Simulation summary

compound  space group  functional  result
Ce1 Mn2 Na3 Se6  C2/m  r²SCAN  net spin moment 0.75 Bohr magnetons per atom
Li3 Np1 Te8 Y3  R-3m  r2SCAN+rVV10 shifted to the HSE06 gap  calculated absorption onset relative to the band gap 0.29 eV; photon energy hν at the 10 per micron onset of direct absorption 2.09 eV; optical absorption coefficient for vertical transitions at a wavelength of 589 nm 11 per μm; limiting efficiency of a 0.5-micrometre-thick solar cell based on the direct absorption spectrum 23.8 %
Bi4 Cd1 S7  Cm  r2SCAN shifted to the HSE06 gap + spin-orbit coupling  calculated absorption onset relative to the band gap 0.10 eV; photon energy hν at the 10 per micron onset of direct absorption 1.80 eV; optical absorption coefficient for vertical transitions at a wavelength of 589 nm 21 per μm; limiting efficiency of a 0.5-micrometre-thick solar cell based on the direct absorption spectrum 26.7 %
Au6 Cr1 Pd5  Immm  r²SCAN  volume 16.2 A^3/atom